## low-density a-InGaZnO4 (ρ = 5.24 g/cm³), In atom (bonded to 4 O; to 5 O without the defect; 2.28 Å from the defect) at an O vacancy (charge 0; the missing O was bonded to 1 In, 1 Ga and 1 Zn; nearest metals Ga at 1.5 Å, Zn at 1.7 Å, In at 2.3 Å, Zn at 3.0 Å and Zn at 3.2 Å)
LAK on r2SCAN geometries results
remark: such values missed their lab check, which had only other elements; a learned potential made the glass; the structure isn't a minimum in HSE06
¹¹⁵In NMR quadrupolar coupling parameter C_Q: 383 MHz

## amorphous InGaZnO_x (In/Ga/Zn molar ratio 1/2/1), In atom (bonded to 5 O at 2.03 to 2.24 Å), defect-free, quenched sample 3
HSE06 on r2SCAN geometries results
remark: such values missed their lab check, which had only other elements; a learned potential made the glass
¹¹⁵In NMR quadrupolar coupling parameter C_Q: 202 MHz

## amorphous In-Ga-Zn oxide (In:Ga:Zn = 2:2:1), In atom (with a share of the trapped electrons; neighbours O at 2.21, 2.21 and 2.26 Å; nearest metal In at 3.15 Å; 3.88 Å from the defect) at interstitial H (charge -1; as a hydroxyl; nearest metals In at 2.6 Å, In at 2.6 Å, In at 2.8 Å, Zn at 3.1 Å and In at 3.2 Å)
LAK on r2SCAN geometries results
remark: such values missed their lab check, which had only other elements; a learned potential made the glass; metals trap two of the electrons, and in HSE06 such forms are almost never as stable as charge +1; includes a lasting rearrangement of the glass; the sign means little, as η is near 1
¹¹⁵In NMR quadrupolar coupling parameter C_Q: -238 MHz
EFG tensor asymmetry: 0.85

## amorphous In-Ga-Zn oxide (In:Ga:Zn = 4:2:3), In atom (bonded to 6 O; 3.84 Å from the defect) at interstitial H (charge +1; as a hydroxyl; nearest metals Zn at 2.4 Å, In at 2.4 Å, In at 2.7 Å, In at 2.8 Å and In at 3.0 Å)
LAK on r2SCAN geometries results
remark: such values missed their lab check, which had only other elements; a learned potential made the glass
¹¹⁵In NMR quadrupolar coupling parameter C_Q: -156 MHz